| formula | functional | remark | result |
|---|---|---|---|
| melt-quenched amorphous Zn-Si-Ga-Al-O (cation ratio Zn:Si:Ga:Al = 52:30:12:6) | r²SCAN with HSE06's shift | a learned potential made the glass | refractive index at a wavelength of 633 nm 1.754 |
| melt-quenched amorphous germanium-silicon-arsenic-sulfur (18 at.% Ge, 14 at.% Si, 27 at.% As and 41 at.% S) | r²SCAN+D3 | a learned potential made the glass | computed bandgap without tail states 1.75 eV |
| melt-quenched amorphous La-Nb-Hf-O (cation ratio La:Nb:Hf = 65:29:6) | r²SCAN+rVV10 | a learned potential made the glass | mass density ρ$_{m}$ 6.102 g/cm3; Young's modulus 82.7 GPa; average number of nearest neighbors per cation 6.72; avg. bond length 2.351 angstrom; energy of formation -3.53 eV per atom |
| melt-quenched amorphous Si-Mg-O (cation ratio Si:Mg = 74:26) | r2SCAN | a learned potential made the glass | ΔE$_{f}$ -2.893 eV per atom |
| melt-quenched amorphous germanium-antimony-sulfur (19 at.% Ge, 14 at.% Sb and 67 at.% S) | a learned potential | - | ρ$_{mass}$ 2.991 g/cm3; atomic density 34.43 atoms/nm³ |
| melt-quenched amorphous Si-Al-O (cation ratio Si:Al = 52:48) | r²SCAN+rVV10 | a learned potential made the glass | mass density ρ$_{m}$ 2.583 g/cm3; Young's modulus 82.3 GPa; average number of nearest neighbors per cation 4.19; avg. bond length 1.711 angstrom; energy of formation -3.04 eV per atom |
| amorphous Si52B24Y24 oxide | r²SCAN with HSE06's shift | a learned potential made the glass | computed Tauc band gap 6.51 eV; refractive index at a wavelength of 633 nm 1.613 |
| melt-quenched amorphous Pb-Ti-Te-O (cation ratio Pb:Ti:Te = 50:44:6) | r²SCAN+rVV10 | a learned potential made the glass | mass density ρ$_{m}$ 6.605 g/cm3; Young's modulus 46.1 GPa; average number of nearest neighbors per cation 5.23; avg. bond length 2.210 angstrom; energy of formation -2.35 eV per atom |
| melt-quenched amorphous Ga-Ge-W-O (cation ratio Ga:Ge:W = 54:26:20) | r²SCAN with HSE06's shift | a learned potential made the glass | computed Tauc band gap 4.33 eV; refractive index at a wavelength of 633 nm 1.794 |
| amorphous Ga50Si30Ge20 oxide | r2SCAN | a learned potential made the glass | low-frequency dielectric constant 7.48 |
| melt-quenched amorphous Hf$_{21.8}$Mg$_{11.3}$Al$_{10.5}$O$_{28.2}$N$_{28.2}$ | r2SCAN | a learned potential made the glass | low-frequency dielectric constant 19.7 |
| melt-quenched amorphous Si-P-B-Y-O (cation ratio Si:P:B:Y = 62:17:16:5) | r²SCAN with HSE06's shift | a learned potential made the glass | computed Tauc band gap 7.13 eV; refractive index at a wavelength of 633 nm 1.494 |
| melt-quenched amorphous Hf-Nb-O (cation ratio Hf:Nb = 50:50) | r²SCAN with HSE06's shift | a learned potential made the glass | computed Tauc band gap 4.20 eV; refractive index at a wavelength of 633 nm 2.123 |
| melt-quenched amorphous Si-B-K-O (cation ratio Si:B:K = 56:27:17) | r2SCAN | a learned potential made the glass | low-frequency dielectric constant 4.97 |
| amorphous Zn75W20Ga5 oxide | r2SCAN | a learned potential made the glass | low-frequency dielectric constant 12.1 |
| amorphous Hf71Lu18Zr11 oxide | r2SCAN | a learned potential made the glass | low-frequency dielectric constant 19.5 |